Within LDA, Hf5In3 (Cmmm) (remark: doubtful: it includes the strain energy of another functional's geometry) is found to have an E_f of -0.18 eV per atom.
Within LDA, ZrIr2Si2 (I4/mmm) is found to have an E_f of -0.95 eV per atom.
CNb2Pb (P63/mmc) was studied in OFR2, where its E_f equals -0.39 eV per atom.
Fe6O (P-31m) was studied in PBEsol, where its E_f equals -0.08 eV per atom.
Within PET-OMat-S (machine-learned potential), HKSn (P21/m) is found to have an E_f of -0.21 eV per atom.
Within AM05, LaSi2Zn2 (P4/mmm) is found to have an E_f of -0.45 eV per atom.
Within vdW-DF2, S4SrTl2Zn2 (C2/m) is found to have an E_f of -1.19 eV per atom.
Within r2SCAN, CoGe2Ni2Ti (P4mm) is found to have an E_f of -0.29 eV per atom.
Within HSE06, Al4AsGa2P5 (P3m1) is found to have an E_f of -0.64 eV per atom.
Al2Ni8P (Immm) was studied in PET-OMat-S (machine-learned potential), where its E_f equals -0.42 eV per atom.
I2PbSeSr4 (P2/m) was studied in r2SCAN, where its E_f equals -1.61 eV per atom.
CoNiAl2 (P4/mmm) was studied in r2SCAN, where its E_f equals -0.60 eV per atom.
Within PET-MAD-S 1.6 (machine-learned potential), Pb2CdSnS4 (I4/mmm) is found to have an E_f of -0.62 eV per atom.
Within BEEF-vdW, Y2Pt4PbGa (P312) (remark: doubtful: it includes the strain energy of another functional's geometry) is found to have an E_f of -0.86 eV per atom.
Within r2SCAN, HfSe4Ti (C2) (remark: doubtful: it includes the strain energy of another functional's geometry) is found to have an E_f of -1.41 eV per atom.
S2Sc2Se (R-3m) was studied in rev-vdW-DF2, where its E_f equals -1.91 eV per atom.